DFT results

the reaction SiHOH* → OH* + SiH* on Ru(10-11)
functional: optB88-vdW//rev-vdW-DF2
remark: not checked against measurements
reaction energy (each species adsorbed separately): -0.10 eV

MoHCl4* + H* → MoCl4* + H2* step on the (110) surface of Mo
functional: r2SCAN+rVV10//rev-vdW-DF2
remark: this method puts whole depositions too far uphill
reaction energy (each species adsorbed separately): -0.03 eV

amorphous SiO2, reaction Si-O + NH3 → Si-NH2 + H-O of one molecule with one Si-O bond, lowest found in a search over such bonds
functional: r2SCAN on r2SCAN+rVV10 geometries
remark: the same calculation in r2SCAN+rVV10 missed its lab check on reaction energies; a learned potential made the glass
reaction energy (from the free gas and the empty glass, negative if favourable): -0.15 eV